DFT results

amorphous HfO$_{2}$ with 6.7 OH/nm², reaction O-H* + Hf(OtBu)4 → O-Hf(OtBu)3* + tBuOH (Hf(OtBu)4 = tetrakis(tert-butoxo)hafnium) at a full inhibitor layer of ethanol (bound by EtOH + OH* → C2H5O* + H2O; 5.9 per nm²), 1.19 nm² supercell, gas pressure 10 Pa; transition-state theory on r2SCAN+rVV10 (remark: not checked against measurements; a lower path may exist; crowded by its periodic images; from a constrained structure, not a true saddle; one patch of a glass that a learned potential made; with estimated vibrations); log10 of the frequency factor for reaction of the adsorbed molecule in s⁻¹ at 250 °C: 8.8; decadic logarithm of the rate coefficient in s⁻¹ for reaction out of the adsorbed state at 250 °C: -42.5
amorphous form of InGaZnO$_{4}$, O atom (bonded to 3 In; 3.34 Å from the defect) at interstitial H (charge +1; as a hydroxyl; nearest metals Ga at 2.5 Å, In at 2.7 Å, In at 2.8 Å, Ga at 3.1 Å and In at 3.1 Å); r2SCAN (remark: not checked against measurements; a learned potential made the glass; without the cell's charged background, about 0.2 eV higher per unit of positive charge; with the core hole its sign may differ); initial-state contribution to the O 1s binding energy shift from the average over O atoms in the defect-free film: -0.81 eV; defect-induced initial-state shift in the O 1s binding energy of the same atom: 0.07 eV
amorphous MoO$_{3}$, OH coverage 4.1 nm⁻² (native MoOx model), bis(cyclopentadienyl)dimethylhafnium adsorbed, 1.46 nm² supercell; optB88-vdW//r2SCAN+rVV10 (remark: not checked against measurements; one patch of a glass that a learned potential made); molecular adsorption energy, E(surface + molecule) − E(surface) − E(molecule): -1.02 eV
gaseous V(NH2)4⁻, anion of: tetraamidovanadium; ωB97M-V//ωB97X-D3(BJ); ground-state spin multiplicity (2S + 1): 3
gas-phase ion-pair formation e⁻ + PH2(OtBu) → PH2⁻ + OtBu⁺ (rearranged) + e⁻; CCSD(T)//ωB97X-D3(BJ) (remark: not checked against measurements); minimum energy thermochemically required for the reaction at 0 K: 8.09 eV
amorphous In-Ga-Zn oxide (In:Ga:Zn = 4:2:3), Ga atom (neighbours O at 1.89, 1.91, 1.93, 1.98 and 2.08 Å; nearest metal Zn at 2.85 Å; 3.33 Å from the defect) at interstitial H (charge +1; as a hydroxyl; nearest metals Ga at 2.4 Å, Zn at 2.5 Å, In at 2.5 Å, Zn at 2.7 Å and In at 2.7 Å); LAK on r2SCAN geometries (remark: such values missed their lab check; a learned potential made the glass); ⁷¹Ga NMR quadrupolar coupling parameter C_Q: -15.2 MHz; asymmetry η$_{Q}$ of the quadrupole coupling tensor: 0.61
an isolated pair of neutral Cr and Tl atoms, lowest electronic state found, relative to the separate atoms; scalar-relativistic CCSD(T) (remark: not checked against measurements; lacks spin-orbit coupling, which matters here); interaction energy ΔE$_{int}$ at 1 Å: 182.4 eV; interaction energy ΔE$_{int}$ at 1.1 Å: 120.9 eV; interaction energy ΔE$_{int}$ at 1.2 Å: 81.96 eV; interaction energy ΔE$_{int}$ at 1.3 Å: 55.22 eV; interaction energy ΔE$_{int}$ at 1.4 Å: 37.35 eV; interaction energy ΔE$_{int}$ at 1.6 Å: 16.92 eV
e + TiH → Ti+ + H- + e (ion-pair production, gas phase); ωB97M-V//ωB97X-D3(BJ) (remark: not checked against measurements; unsure, as CCSD(T) disagrees); minimum energy thermochemically required for the reaction at 0 K: 8.11 eV
surface step cyclo[CH(SiI$_{3}$)CHCHCHCH]* → (Cp)* + SiI$_{3}$* on the Ru/Si-terminated CsCl-type RuSi(110) surface; optB88-vdW//rev-vdW-DF2 (remark: the same calculation in rev-vdW-DF2 missed its lab check); activation barrier relative to the adsorbed reactant: 0.70 eV; TS energy vs. gas-phase reactant: -0.85 eV
H_i point defect near the interface of a-HfO$_{2}$ on a-SiO$_{2}$, depth of 0.5 Å in amorphous SiO$_{2}$ from interface 2, 1 O neighbor(s) in charge state +1, 1 Si neighbor(s) in charge state -1, E$_{F}$ = E$_{VBM}$ of a-HfO$_{2}$, referenced to molecular H$_{2}$; HISS (remark: one site in one model; not checked against measurements); defect formation energy in charge state +1: -4.11 eV; defect formation energy in charge state -1: 5.18 eV
pristine NiAl (110) facet, surface Al atom (bonded to 6 Ni and 3 Al, and to 2 O of the adsorbate; 0.1 Å above the adsorbate-free surface's top heavy atom) beside reacted H2O2 (split into 2 × OH (on Al and Ni)), areal coverage of 1.08 per square nanometer; PBEsol ΔSCF on r2SCAN+rVV10 geometries (remark: its lab check passed, but had no case like this; other products may be lower); Al 2p3/2 binding energy shift relative to the substrate peak: 1.11 eV
monoclinic ZrO$_{2}$, point defect $\mathrm{C_{i}}$, charge +3, spin 1/2, about C1 symmetry, nucleus: Zr with 7 O at 2.03 to 2.25 Å and 1 C at 2.65 Å, 2.65 Å from the atom with the most spin; PBEsol on HSE06 geometries (remark: this charge is never the stable one; the isotropic part lacks core polarization); axial hyperfine parameter b of ⁹¹Zr (defined by A∥ = a + 2b): 0.74 MHz
hexagonal La$_{2}$O$_{3}$, point defect $\mathrm{Ge_{La}}$; r2SCAN with HSE06 band edges (remark: this method missed its lab check); maximum stable charge state: 1 e; minimum stable charge q$_{min}$: -1 e
O-vacancy defect near the SiO$_{2}$–4H-SiC(11-20) interface, site with 1 C and 1 Si neighbors in amorphous SiO$_{2}$, 0.6 Å away from interface 2; HSE06 (remark: one site in one model); total spin magnetic moment (q = 0): 0.00 μB; shortest interatomic distance across the vacant site, C-Si, for charge state q = 0: 2.10 Å
amorphous oxide with a metal composition of In:Ga:Zn = 1:3:6, Ga atom (bonded to 4 O; 3.81 Å from the defect) at an O vacancy holding one H (charge +1; as H on metal; the missing O was bonded to 1 Ga and 2 Zn; nearest metals Ga at 1.8 Å, Zn at 1.9 Å, Zn at 2.3 Å, Zn at 2.6 Å and Ga at 3.3 Å); HSE06 on r2SCAN geometries (remark: such values missed their lab check; a learned potential made the glass); ⁷¹Ga NMR quadrupolar coupling parameter C_Q: -23.5 MHz
initially bare Mo(100), after adsorbing 2.5 S per nm², reaction 1/2 S2(g) → S(surface), 0.79 nm² cell; rev-vdW-DF2//r2SCAN+rVV10 (remark: r2SCAN+rVV10 missed its lab check; r2SCAN+rVV10's magnetism here may be an artefact); average reaction energy from zero to this coverage: -4.36 eV; mean energy change of the reaction on going from 1.3 nm⁻² to this coverage: -4.52 eV
ZrHfO$_{4}$ (P-1), point defect $\mathrm{Al_{Hf}}$, ordered alloy; r2SCAN; closest aluminum–oxygen distance, charge state +1: 1.82 Å; Al dopant offset from the lattice site at q = +1: 0.45 Å; closest aluminum–oxygen distance, charge state 0: 1.85 Å; Al dopant offset from the lattice site at q = 0: 0.34 Å
gas-phase dissociation Mo(NtBu)(NMe2)⁻ → Mo(NtBu)⁻ + NMe2; ωB97M-V//ωB97X-D3(BJ) (remark: not checked against measurements); ΔE$_{diss}$(0 K): 3.53 eV
isolated neutral Rh–Os atom pair, most stable electronic state found; scalar-relativistic r2SCAN; HOMO energy at 1.5 Å: -4.03 eV; HOMO energy at 1.6 Å: -4.10 eV; HOMO energy at 1.8 Å: -4.56 eV; HOMO energy at 2 Å: -4.60 eV; HOMO energy at 2.2 Å: -4.71 eV
Co (Fm-3m), unsupported (100) film with a thickness of 1.21 nm, made, thickness 7 ML, temperature 300 K, current direction [011], resolved by atomic-sphere weights; PBEsol; G$_{layer}$/G$_{total}$ (ballistic, layer 1 from the top): 15.5 %; G$_{layer}$/G$_{total}$ (ballistic, layer 2 from the top): 13.5 %; G$_{layer}$/G$_{total}$ (ballistic, layer 3 from the top): 14.4 %; G$_{layer}$/G$_{total}$ (ballistic, layer 4 from the top): 13.1 %
the reaction Ru(PF3)2* → Ru(PF3)* + PF3* on Al-terminated RuAl(100); RPBE//rev-vdW-DF2 (remark: this method puts whole depositions too far uphill; an adsorbate has partly split); ΔE$_{rxn}$ (species adsorbed separately): 0.36 eV
3C-SiC (F-43m), Fe on Si's site, charge +1, 1 unpaired electron, no free-carrier scattering, 1e20 defects/cm³; r2SCAN + T-matrix and Boltzmann transport (remark: this method missed its lab check on dopants that give free carriers; the defect's scattering is probably a little low; leaves out scattering by the defect's spin or reorientation); mean defect scattering rate of 2 THz phonons: 0.14 ns⁻¹; mean defect scattering rate of 3 THz phonons: 0.82 ns⁻¹; mean defect scattering rate of 4 THz phonons: 3.7 ns⁻¹; mean defect scattering rate of 6 THz phonons: 130 ns⁻¹; mean defect scattering rate of 8 THz phonons: 120 ns⁻¹; mean defect scattering rate of 12 THz phonons: 76 ns⁻¹
[Fe(C$_{3}$H$_{4}$N$_{2}$)(H$_{2}$O)$_{5}$]³⁺ dissolved in water, octahedral, sextet, ligand bound by 1 ring N, protonated at ring N; ligand, in any protonation state: pyrazole; ωB97M-V/SMD//B3LYP-D4 with no outer waters; Fe–N(ring) WBI: 0.36; WBI_min(Fe–OH2): 0.22; highest Wiberg bond index (WBI) between Fe and a coordinated water molecule: 0.26
amorphous In-Ga-Zn oxide (In:Ga:Zn = 5:1:3), Zn atom (bonded to 4 O at 1.91 to 1.99 Å), defect-free, quenched sample 1; HSE06 on r2SCAN geometries (remark: such values missed their lab check; a learned potential made the glass); QCC C_Q for Zn-67: -14.9 MHz
reaction Ru(Me-amd)2(CO)2(g) + 2 BH3(g) → Ru(s) + 2 BH2N(C(CH3)(NCH3))(CH3)(g) + 2 CO(g) + H2(g), Me-amd: N,N'-dimethylacetamidinate; rev-vdW-DF2 (remark: this method missed its lab check, putting depositions too far uphill); reaction energy (electronic): -1.46 eV; Gibbs free energy change at 200 °C for gaseous reactants and products each at 1 bar: -2.81 eV; Gibbs free energy change at 300 °C for gaseous reactants and products each at 1 bar: -3.08 eV; Gibbs free energy change at 400 °C for gaseous reactants and products each at 1 bar: -3.34 eV
zinc-blende GaSb (F-43m), Co on Ga's site; r2SCAN+rVV10; QTAIM charge of the Co atom with the defect in the 0 charge state: 0.20 e; QTAIM charge of the Co atom with the defect in the -1 charge state: 0.24 e
wurtzite-type GaN with Sc substituting 50% of the cations in c-axis-oriented columns, supercell of Ga$_{24}$Sc$_{24}$N$_{48}$, σ$_{ij}$ = 0 for all components; LDA (remark: not checked against measurements); clamped static relative permittivity perpendicular to the c axis: 11.50; ε$_{33}$^S (static): 15.05
a single Cu adatom on bare β-Si3N4(0001); transition-state theory on r2SCAN+rVV10 (remark: this method missed its lab check on barriers; the surface is metastable, as it has a lower form); per-path rate constant for hopping in the lowest-barrier direction at 25 °C: 2.7 s⁻¹; per-path rate constant for hopping in the lowest-barrier direction at 100 °C: 720 s⁻¹; per-path rate constant for hopping in the lowest-barrier direction at 250 °C: 410000 s⁻¹; per-path rate constant for hopping in the lowest-barrier direction at 400 °C: 1.4e+07 s⁻¹
gaseous GeF4(py)⁺, doublet, in loosely held pieces, cation of: tetrafluoro(pyridine)germanium; ωB97X-D3(BJ); shortest Ge–F distance: 1.684 Å; Ge–N distance: 3.659 Å
one Cs atom on free-standing monolayer 1H-MoSe2 with one Se vacancy in the upper face, where it lands from below; r2SCAN+rVV10 (remark: this method missed its lab check); Δz from the sheet mid-plane (positive upward): -4.55 Å
Ge$_{4}$Se$_{3}$S (P-1), point defect $\mathrm{C_{Ge}}$, alloy with ordered site occupancy, 2i crystallographic site with 3 adjacent selenium atoms, 2.55 Å away on average; HSE06; (+/0) thermodynamic transition level above the valence band edge: 0.66 eV; (+/0) thermodynamic transition level below the conduction band edge: 0.81 eV
SiOCH model surface of methylated a-SiO$_{2}$ (2.8 Si-CH$_{3}$/nm², 1.4 OH/nm²), reaction O-H* + SiMe3(OMe) → O-SiMe3* + MeOH (SiMe3(OMe) = methoxytrimethylsilane), 1.45 nm² supercell, gas pressure 10 Pa; transition-state theory on rev-vdW-DF2//r2SCAN+rVV10 (remark: this method missed its lab check on sticking probabilities; one patch of a glass that a learned potential made; the slab may have a lower form); log10(r$_{net}$ / s⁻¹) per site at 150 °C, competing reactions neglected: -9.3; log10(r$_{net}$ / s⁻¹) per site at 250 °C, competing reactions neglected: -8.0; log10(r$_{net}$ / s⁻¹) per site at 350 °C, competing reactions neglected: -7.1; log10(r$_{net}$ / s⁻¹) per site at 450 °C, competing reactions neglected: -6.4